## Hg2 Mg3 S1 Se4 (R3m, rhombohedral), [0001] axis strained uniaxially by +0.8%
MS0 results
theoretical energy band gap: 0.41 eV

## Li2CeN2 (P-3m1)
r2SCANh results
theoretical energy band gap: 2.34 eV

## Cd5 Se4 Te2 Zn1 (P3m1, trigonal)
TPSSh results
theoretical energy band gap: 0.76 eV

## Cu1 Ni1 Pt10 (P2/m, monoclinic)
PBEsol+DMFT results
theoretical energy band gap: 0.00 eV

## CdMg4S3Te2 (Imm2)
r2SCANh results
theoretical energy band gap: 2.51 eV

## At2 C1 La2 (P-3m1, trigonal)
HSE06+D3(BJ) results
theoretical energy band gap: 0.95 eV

## TcPdO4 (P21/c), +3% biaxial strain in the (001) plane
LAK results
theoretical energy band gap: 0.00 eV

## Ba1 Cu1 Ga2 (Cmcm, orthorhombic)
PBEsol results
theoretical energy band gap: 0.00 eV

## monoclinic SrBiO3, (010) in-plane biaxial strain of +3%
M06-HF results
theoretical energy band gap: 6.52 eV

## N2 S1 Se1 Sr5 (Cm, monoclinic)
HSE06 results
theoretical energy band gap: 1.59 eV

## cristobalite-like GeSe2 (I-42d, tetragonal)
B3PW91 results
theoretical energy band gap: 2.85 eV
observed: GeSe2 (amorphous): optical gap = 2.25 eV

## MoAs2 (C2/m), -1% biaxial strain in the (010) plane
HSE06 results
theoretical energy band gap: 0.00 eV
observed: unstrained MoAs2 (C2/m): band gap = 0 eV (a metal, no gap)

## Mg1 S2 Te2 Zn3 (R3m, rhombohedral), lattice parameters set to CdZn3S2Te2 values
optB86b-vdW results
theoretical energy band gap: 0.40 eV

## Cd2 Mg2 Se3 Te1 (Cm, monoclinic)
HSE06 results
theoretical energy band gap: 2.20 eV

## In2 O8 P2 Sn1 (P-3, trigonal)
HSE06 results
theoretical energy band gap: 3.82 eV

## H14 O5 Si6 (C2, monoclinic), P = 3 GPa
HISS results
theoretical energy band gap: 4.93 eV